DFT results

r2SCAN predicts that Mo-substituted α-Ga2O3 (R-3c) ([Mo] = 1.3×10²¹ cm⁻³, 3.12% of Ga sites) (neutral dopants arranged periodically, fixed undoped r2SCAN cell, without spin-orbit interaction) (remark: not checked against measurements) has a band velocity relative to the undoped band's (corrected for the array's band folding, conduction band, at the level that one electron per dopant would reach) of 0.98, a spectral weight kept by the unfolded band (conduction band, at the level that one electron per dopant would reach) of 96 %, a share of the band on Mo (conduction band, at the level that one electron per dopant would reach) of 1.1 % and a share of the band on the replaced atom before doping (conduction band, at the level that one electron per dopant would reach) of 1.6 %.

optB86b-vdW gives a 180°-twisted heterobilayer of CdCl2 atop HfSe2 with the stacking sequence AbC AcB (sites labeled bottom to top, uppercase for anions and lowercase for cations, strained to the same lattice parameter) (remark: not checked against measurements) a valence band maximum relative to the vacuum above of -5.638 eV and a conduction band minimum relative to the vacuum above of -5.048 eV.

HSE06 on r2SCAN geometries gives an In atom (bonded to 4 O and 1 H; to 5 O without the defect; 1.90 Å from the defect) at an O vacancy holding one H (charge +1; as H on metal; the missing O was bonded to 1 In, 1 Ga and 2 Zn; nearest metals In at 2.0 Å, Zn at 2.1 Å, Zn at 2.3 Å, Ga at 2.5 Å and In at 3.6 Å) in amorphous In-Ga-Zn oxide (In:Ga:Zn = 3:2:1) (remark: such values missed their lab check, which had only other elements; a learned potential made the glass; includes a lasting rearrangement of the glass) a quadrupole coupling C_Q of ¹¹⁵In of -113 MHz.

r2SCAN predicts that the Al_Hf–S_O center in m-HfO2 (charge +3, at a 3-fold site of O, C1 symmetry, local vibrational mode: the 2nd highest of 2, mainly a stretch of O-S) (remark: its lab check passed, but had no case like this; may lie within the host's longitudinal optical band) has an isotope shift of the harmonic wavenumber (³⁴S in place of ³²S at the defect's S) of -6.5 cm-1.

HSE06 ΔSCF on r2SCAN+rVV10 geometries predicts that an Al atom (bonded to 3 C, and to 2 Ge of the surface) of intact adsorbed AlMe3 on clean Ge(100)-p(2×2) with buckled dimers (coverage 0.78 × 10¹⁴ cm⁻²) (remark: not checked against measurements; at best metastable, as a reacted form is lower) has a core-level Al 2p3/2 binding-energy shift (relative to Al bonded to 3 C in gaseous AlMe3) of -0.94 eV.

RPBE//rev-vdW-DF2 predicts that the reaction Si2H6* → 2 SiH3* on Ru/Si-terminated CsCl-type RuSi(110) precovered with 14.4 Si per nm² (slab cell with a surface area of 0.97 nm²) (remark: not checked against measurements; the surface itself rearranges) has a reaction energy (each species adsorbed separately) of -0.74 eV.

ωB97X-D3(BJ) predicts that gaseous SiCl(CH3)2(NH2) has a dipole moment of 1.94 D.

r2SCAN+rVV10 with HSE06 band edges gives I_Se in 2H-MoSe2 (remark: not converged with the cell's size; such peaks were too low in GaN; this method missed its lab check on levels) an emission peak if radiative (hole capture at charge 0) of 1.01 eV.

HSE06 gives Sr_Ga in β-Ga2O3 (C2/m, #12) (charge 0, spin 1/2, on the Ga site with 6 O at a mean 2.00 Å, about C1 symmetry, nucleus: Ga with 6 O at 1.93 to 2.08 Å, 3.25 Å from the atom with the most spin) (remark: a lower, rearranged state exists; the isotropic part lacks core polarization) a principal ⁶⁹Ga hyperfine value (smallest in size) of -26.6 MHz, a principal ⁶⁹Ga hyperfine value (middle in size) of -27.4 MHz and a principal ⁶⁹Ga hyperfine value (largest in size) of -27.9 MHz.

ωB97M-V/SMD//B3LYP-D4 predicts that the aqueous cleavage of the Ge-O bond of GeF3-OSi(OH)3 (a cluster model of a silicate of Ge) by F⁻ (3 further explicit waters, etchant at 1 mol/L, associative path) (remark: this method missed its lab check; no saddle was found, so a constrained structure stands in for it; in ωB97M-V/SMD it lies below a neighboring minimum, so is no barrier from that side) has a Gibbs energy of the first transition state relative to the separated reactants (Ge-F forms, 25 °C) of 8.9 kJ/mol.

r2SCAN on r2SCAN+rVV10 geometries predicts that one He atom in a-WO3 (at the bottleneck of one simulation cell, centered 3.65 Å from the nearest atom of the unperturbed glass, shortest guest–host contact He···O 3.64 Å) (remark: not checked against measurements; a learned potential made the glass; its cells are open ones, with large voids; counted from a lower form of the glass; the top is approximate, as no saddle converged) has a barrier to diffusion (highest point of the easiest path through the glass, relative to the lowest site) of 0.00 eV.

HISS predicts that the C_Si–In_Si center in diamond cubic Si (Fd-3m, #227) (total magnetization (μB): 1 for q = 0, 0 for q = -1) (remark: such values missed their lab check) has an effective phonon energy (charge 0, along the 0/-1 configuration coordinate) of 24 meV, a relaxation energy (charge -1, from the geometry of charge 0) of 0.19 eV, a Huang Rhys factor (charge -1, from the geometry of charge 0) of 6.2, an effective phonon energy (charge -1, along the 0/-1 configuration coordinate) of 30 meV and an emission width at 0 K (electron capture at charge 0) of 0.18 eV.